DFT results

Task: estimate the LAK on r2SCAN geometries result for a Zn atom (bonded to 4 O; 2.59 Å from the defect) at interstitial H (charge -1; as a hydroxyl; nearest metals Zn at 2.5 Å, Ga at 2.6 Å, Zn at 2.6 Å, Zn at 2.6 Å and Zn at 2.6 Å) in amorphous gallium zinc oxide with an atomic Ga:Zn ratio of 1:1 (remark: such values missed their lab check; a learned potential made the glass; it may ionize in a larger cell; metals trap two of the electrons, and in HSE06 such forms are almost never as stable as charge +1; includes a lasting rearrangement of the glass).
Answer: C_Q (e²qQ/h) of ⁶⁷Zn -25.1 MHz

Q: What does HSE06//r2SCAN+rVV10 give for a single Cu adatom on clean GaN(10-10) (remark: the same calculation in r2SCAN+rVV10 missed its lab check on barriers)?
A: The Ea for hopping along the fast-diffusion direction is 0.753 eV and the adatom migration barrier for hopping in the second most favourable direction is 1.102 eV.

Task: estimate the optB88-vdW//rev-vdW-DF2 result for BCl* + * → B* + Cl* on Ir(111), with * a surface site (remark: not checked against measurements).
Answer: ΔE_rxn (species adsorbed separately) 0.71 eV

Task: estimate the r²SCAN result for a Zn atom (bonded to 4 O; 3.80 Å from the defect) at interstitial H (charge -1; as a hydroxyl; nearest metals In at 2.6 Å, In at 2.7 Å, Ga at 2.8 Å, In at 2.8 Å and In at 3.0 Å) in a-InGaZnO4 obtained at a quenching rate of 270 K ps⁻¹ (remark: such values missed their lab check; a learned potential made the glass; metals trap two of the electrons, and in HSE06 such forms are almost never as stable as charge +1; includes a lasting rearrangement of the glass).
Answer: C_Q (e²qQ/h) of ⁶⁷Zn 21.6 MHz and quadrupole asymmetry parameter η 0.65

Q: What does HSE06 give for the Sb_Si-C_i associate in silicon-I (charge +2, spin 1/2, about Cs symmetry, nucleus: C with 3 Si at 1.77 to 1.85 Å, part of the defect and with the most spin)?
A: The A_iso(¹³C) is 55.7 MHz, the b(¹³C) (where A∥ = a + 2b) is 48.8 MHz, the integrated spin magnetization in the atom's Voronoi volume is 0.546 electrons, the s-orbital spin population in the atom's PAW sphere is 0.017 electrons and the PAW-sphere p spin population of the atom is 0.278 electrons.

Q: What does PBEsol ΔSCF on r2SCAN+rVV10 geometries give for a surface O atom (bonded to Si, and to Al of the adsorbate; level with the adsorbate-free surface's top heavy atom; one of 2 alike) beside the adsorbed product of the step O-H* + O-AlMe2* → (O)2AlMe* + CH4 (earlier: AlMe3 monomer binds at O-H and loses Me as CH4) on amorphous SiO2 with 4.1 OH per nm² (coverage 0.69 per nm²) (remark: its lab check passed, but had no case like this; one small patch, and a learned potential made the glass; the surface is metastable, as it has a lower form; the product may have lower forms)?
A: The O 1s BE (vs. E_vac of the adsorbate-free surface, one-point calibration to experiment) is 537.73 eV and the ΔBE(O 1s) vs. the substrate peak is -0.43 eV.

Task: estimate the r2SCAN ΔSCF result for an In atom (with a share of the trapped electrons; neighbours O at 2.13, 2.25, 2.26 and 2.40 Å; nearest metal In at 2.89 Å; 1.94 Å from the defect) at an O vacancy holding one H (charge -1; as H on metal; the missing O was bonded to 3 In; nearest metals In at 1.9 Å, In at 2.0 Å, In at 2.4 Å, In at 2.7 Å and Zn at 4.0 Å) in amorphous In-Zn oxide (In:Zn = 5:1) (remark: not checked against measurements; a learned potential made the glass; the structure isn't a minimum in HSE06; it may ionize in a larger cell; metals trap two of the electrons, and in HSE06 such forms are almost never as stable as charge +1; without the cell's charged background, about 0.2 eV higher per unit of positive charge).
Answer: In 3d binding energy relative to the average for indium in the defect-free film -0.38 eV

Task: estimate the r²SCAN result for an O atom (neighbours Ga at 1.87 Å (which has 4 O), Zn at 2.18 Å (4 O), Ga at 2.23 Å (4 O), In at 2.25 Å (6 O); 2.93 Å from the defect) at an O vacancy (charge +1; the missing O was bonded to 1 Ga and 2 Zn; nearest metals Zn at 1.6 Å, Ga at 2.0 Å, Zn at 2.2 Å, Ga at 3.2 Å and In at 3.6 Å) in a-InGaZnO (In:Ga:Zn = 1:4:1) (remark: a learned potential made the glass; this form is never the stable one in HSE06).
Answer: s-orbital spin population in the atom's PAW sphere 0.004 electrons and atomic p spin population (PAW sphere) 0.057 electrons

Task: estimate the HISS + transition-state theory with r2SCAN prefactors result for H_i defect in amorphous In-Ga oxide, cation ratio In:Ga = 1:2 (180-atom cell, configuration 7) (remark: a learned potential made the glass; the activation energy is too high, to judge by measurements).
Answer: diffusion activation energy of the defect (charge state +1, 100–400 °C) 1.38 eV and log10 of the pre-exponential factor of the diffusion coefficient in cm²/s, q = +1, from 100 to 400 °C -1.8

Task: estimate the B2GP-PLYP-D3(BJ)//ωB97X-D3(BJ) result for gaseous SnMe3I (name: iodotrimethyltin) (remark: not checked against measurements; probably a little low, as the bonds to iodine come out too short).
Answer: vertical electron detachment energy of the anion 1.83 eV

Task: estimate the transition-state theory on rev-vdW-DF2//r2SCAN+rVV10 result for the reaction Ru(dmbd)(CO)3 → C9H9O3Ru* + H* (by C-H scission; Ru(dmbd)(CO)3 = tricarbonyl(2,3-dimethylbutadiene)ruthenium) at a full inhibitor layer of butylphosphonic acid (bound by BuPO3H2 → PC4H10O3* + ½ H2; 5.7 per nm²) on bare Ru(0001) (1.57 nm² cell, gas at 10 Pa) (remark: not checked against measurements; a structure isn't fully relaxed; a surface atom is drawn up, over an unknown barrier; from a constrained structure, not a true saddle; the final products' energy is unknown; the reference layer relaxed to a lower form; with estimated vibrations).
Answer: log10(r_net / s⁻¹) per site at 150 °C, competing reactions neglected -94.8, log10(r_net / s⁻¹) per site at 250 °C, competing reactions neglected -77.2 and log10(r_net / s⁻¹) per site at 350 °C, competing reactions neglected -65.3

Q: What does CCSD(T)//ωB97X-D3(BJ) give for the gas-phase dissociative ionization e⁻ + C2H3Cl → C2H3⁺ + Cl + 2 e⁻ (parent molecule: chloroethylene)?
A: The thermodynamic energy threshold E_thr at 0 K is 12.61 eV.

Task: estimate the scalar-relativistic Hartree-Fock result for an isolated pair of neutral P and Kr atoms (lowest electronic state found, relative to the separate atoms) (remark: not checked against measurements).
Answer: pair interaction energy at an interatomic distance of 1.8 Å 6.936 eV, pair interaction energy at an interatomic distance of 2 Å 4.410 eV, pair interaction energy at an interatomic distance of 2.2 Å 3.280 eV, pair interaction energy at an interatomic distance of 2.4 Å 2.221 eV, pair interaction energy at an interatomic distance of 2.6 Å 1.330 eV and pair interaction energy at an interatomic distance of 2.8 Å 0.785 eV

Task: estimate the r2SCAN+rVV10 result for HBr-covered rutile TiO2(110) (5.2 HBr/nm², initially bare) (1.15 nm² surface cell) (remark: sensitive to the slab's thickness).
Answer: nbb,broken per simulation cell 0.0

Task: estimate the PBEsol result for randomly distributed Si vacancies in hexagonal NbSi2 (niobium disilicide) [P6222] (18% of Si sites, equivalent to 12.2 per 100 total lattice sites) (remark: many defects may have changed form on relaxing; not fully relaxed).
Answer: theoretical density 5.53 g cm⁻³ and volume dilatation referred to a perfect lattice of as many sites (uncertain by no less than 0.5 percentage points) -3.8 %

Task: estimate the rev-vdW-DF2 result for HCOOH adsorbed on Mo(111).
Answer: smallest bond length between O of the adsorbate and Mo of the surface 1.98 Å, smallest bond length between C of the adsorbate and Mo of the surface 2.25 Å, largest O-C bond length inside the adsorbate 1.52 Å, C–H bond length in the adsorbate 1.12 Å and O–H bond length in the adsorbate 0.98 Å

Task: estimate the harmonic transition-state theory on RPBE//rev-vdW-DF2 result for the elementary step CCHCHCHCHO* + * → CCHCHCHCO* + H* on Ni(111).
Answer: log10 of the forward rate constant in s⁻¹ at 200 °C 8.0, log10 of the forward rate constant in s⁻¹ at 300 °C 9.0, log10 of the forward rate constant in s⁻¹ at 400 °C 9.7 and 300 °C reverse rate constant per site at unit coverages, log10(k/s⁻¹) 5.1

Task: estimate the HSE06 result for vanadium incorporated on the Zn sublattice in wurtzite zinc oxide (each chemical potential set to the energy per atom of the pure element) (remark: a hybrid suits this metal reservoir poorly; not checked against measurements).
Answer: defect formation enthalpy with the Fermi energy at midgap -3.34 eV, favored charge state for the Fermi level at the gap center 2 e, energy of formation for net charge +3 with the electron chemical potential at the VBM -6.57 eV, energy of formation for net charge +2 with the electron chemical potential at the VBM -5.88 eV and energy of formation for net charge +1 with the electron chemical potential at the VBM -4.49 eV

Q: What does a collision-limit estimate on ωB97M(2)//PBE0-D3(BJ) give for the gas-phase reaction SeHEt → SeH + Et (remark: not checked against measurements)?
A: The common logarithm of an upper bound on the high-pressure-limit rate constant in s⁻¹ at 200 °C is -11.4, the common logarithm of an upper bound on the high-pressure-limit rate constant in s⁻¹ at 300 °C is -6.3 and the common logarithm of an upper bound on the high-pressure-limit rate constant in s⁻¹ at 400 °C is -2.7.

Task: estimate the scalar-relativistic r2SCAN result for an isolated neutral Li–Ca atom pair (unrestricted formalism, lowest electronic state obtained).
Answer: spin-squared expectation value ⟨S²⟩ at 1.3 Å 3.75, spin-squared expectation value ⟨S²⟩ at 1.4 Å 3.75, spin-squared expectation value ⟨S²⟩ at 1.5 Å 3.75, spin-squared expectation value ⟨S²⟩ at 1.6 Å 3.75, spin-squared expectation value ⟨S²⟩ at 1.8 Å 0.95 and spin-squared expectation value ⟨S²⟩ at 2 Å 0.97

Q: What does r2SCAN+rVV10 give for anatase TiO2 with 1 Dy for Ti and 1 F for O in 8 formula units (lowest arrangement found, stress-free, space group Cm) (remark: not checked against measurements; the anatase cell is probably only metastable)?
A: The shortest lattice parameter is 3.775 Å, the middle lattice parameter is 3.817 Å, the length of the longest cell axis is 10.036 Å, the cell volume per formula unit is 36.14 Å3 and the greatest distance of any atom from its ideal site is 0.68 Å.

Q: What does TASK on r2SCAN geometries give for SnO2 (P42/mnm) doped on the O site at an atomic ratio Cl/(Cl+O) of 2.08% (1.1×10²¹ cm⁻³) (periodically arranged neutral dopants, cell fixed to the undoped r2SCAN one, site point group mm2, spin-orbit interaction omitted) (remark: not checked against measurements; another form is close in energy, and other methods may prefer it)?
A: The impurity potential seen by electrons 1.50 eV from EC at a crystal momentum transfer of 0.65 Å⁻¹ (rms matrix element × V_cell) is 58 eV Å³.

Task: estimate the ωB97M-V//ωB97X-D3(BJ) result for the gas-phase dissociative ionization e⁻ + PtCl3 → PtCl2 + Cl⁺ + 2 e⁻ (remark: not checked against measurements).
Answer: thermodynamic energy threshold E_thr at 0 K 14.82 eV

Task: estimate the RPBE//rev-vdW-DF2 result for the reaction Rh(acac)3(g) + 24 N2O(g) → Rh(s) + 15 CO2(g) + 21/2 H2(g) + 24 N2(g) (acac: acetylacetonate) (remark: this method missed its lab check, putting depositions too far uphill).
Answer: reaction energy without zero-point or thermal corrections -55.50 eV, Gibbs reaction energy at 200 °C, all gases at 1 bar each -74.82 eV, Gibbs reaction energy at 300 °C, all gases at 1 bar each -78.18 eV and Gibbs reaction energy at 400 °C, all gases at 1 bar each -81.61 eV